DFT results

rhombohedral GaInO₄Zn (R3m, No. 160), substitutional beryllium impurity at the zinc site (Be_{Zn}), ordered approximant, zero net defect charge; r2SCAN; Be off-site displacement Δr: 0.05 Å
zinc-blende GaAs (F-43m), Be on Ga's site, charge -1; r2SCAN; Be off-site displacement Δr: 0.01 Å
cubic AlSb (F-43m, No. 216), substitutional beryllium impurity at the aluminum site (Be_{Al}), q = -1; r2SCAN; Be off-site displacement Δr: 0.00 Å
cubic In₂O₃, substitutional beryllium impurity at the indium site (Be_{In}), C2 In site, q = -1, off-center Be after relaxation; r2SCAN; Be off-site displacement Δr: 0.82 Å
zinc-blende GeSi (F-43m), Be on Ge's site, ordered model, charge -2; r2SCAN; Be off-site displacement Δr: 0.00 Å